We ran rev-vdW-DF2 on the elementary step CHCHC(CHC)CHC* + * → CCHC(CHC)CHC* + H* on Ni(111) (remark: not checked against measurements) and found that its ΔE_r (each adsorbed species calculated separately) is -0.01 eV.